Simulation summary

* Ga4Al2N4SbP (Cm): MACE-MPA-0 (machine-learned potential) V/N 16.4 A^3/atom